We ran r2SCAN+rVV10 on NaSrSb (Pnma) and found that its electron DOS mass is 1.33 m_0, its minimum directional electron effective mass is 0.40 m_0, its heaviest principal electron mass is 1.39 m_0, its energy separation to the next conduction band at the CBM is 0.00 eV, its hole DOS mass is 1.09 m_0 and its effective hole mass mh* along the direction of smallest mass is 0.44 m_0.
When HgZnSiTe₄ (No. 82) is calculated with evGW0 from r2SCAN, the minimum vertical QP gap in eigenvalue-only self-consistent GW with fixed W (evGW0) is 1.86 eV.
When Pb₂ZnO₂I₂ (No. 12) is calculated with DD-r2SCANH with spin-orbit coupling, the energy by which the lowest direct gap exceeds the band gap with the DD-r2SCANH functional is 0.05 eV.
We ran r2SCAN on NdZn₂ (No. 74) and found that its ΔEf is -0.41 eV/atom.
When ScNiSi (No. 62) is calculated with r2SCAN, the volumetric mass density is 4.95 g/cm^3, the energy above the lowest-energy combination of other phases is -45 meV/atom, the cohesive energy is 5.36 eV/atom and the D(EF) is 0.43 per eV per atom.
We ran r2SCAN on SrPtAl (Pnma) and found that its volumetric mass density is 7.55 g/cm^3, its energy above the lowest-energy combination of other phases is 56 meV/atom, its cohesive energy is 4.58 eV/atom and its D(EF) is 0.48 per eV per atom.
We ran HSE06 on CuTaCl₆ (No. 148) and found that its calculated energy band gap is 2.23 eV.
When CuNbOF4 (C2) is calculated with r2SCAN, the net spin moment is 0.00 μB per atom.
When Na(NH₃)I (No. 11) is calculated with r2SCAN+rVV10 (remark: without LO-TO splitting), the highest optical phonon frequency at Γ is 3521 cm-1.
We ran r2SCAN+rVV10 on CsPt₂S₃ (No. 166) and found that its volumetric mass density is 6.79 g/cm^3, its energy above the lowest-energy combination of other phases is -51 meV/atom and its cohesive energy is 4.53 eV/atom.
When Tl₂ZrS₃ (No. 11) is calculated with r2SCAN, averaged at 300 K, the direction-averaged hole mass is 0.44 m_0.
When RbAu (I41/amd) is calculated with r2SCAN, the calculated energy band gap is 0.00 eV.
When chalcopyrite ZnSiAs₂ (No. 122) is calculated with r2SCAN, the volumetric mass density is 4.71 g/cm^3, the energy above the lowest-energy combination of other phases is -106 meV/atom and the cohesive energy is 3.25 eV/atom. In experiments on ZnSiAs2 (I-42d), the density is 4.7 g/cm³ (chalcopyrite).
We ran a constant relaxation time in r2SCAN with spin-orbit coupling on AgCu₃TiSe₄ (No. 215) (temperature: 600, doping: 21) and found that its n-type Seebeck coefficient S (CRTA, n = 10²¹ cm⁻³, T = 600 K) is -214 uV/K and its Seebeck coefficient at 600 K and a hole concentration of 10²¹ cm⁻³ in the constant relaxation time approximation is 155 uV/K.
We ran DD-r2SCANH with spin-orbit coupling on hexagonal BaCl₂ and found that its calculated energy band gap is 7.36 eV.
When BiCr₃S₆ (No. 12) is calculated with r2SCAN, the largest atom-resolved magnetic moment is 2.79 Bohr magnetons, the saturation magnetization is 0.50 T and the FM stabilisation energy against the most favourable competing order is 7 meV per magnetic atom.